DFT results

Calculations on orthorhombic Mn8La4GeSi3C4 (space group Pmm2, No. 25) with r²SCAN yield a ΔEf of -0.40 eV per atom. With r²SCAN, we obtain for monoclinic PtPdMn (space group Pm, No. 6) a mean atomic volume of 14.8 A^3/atom.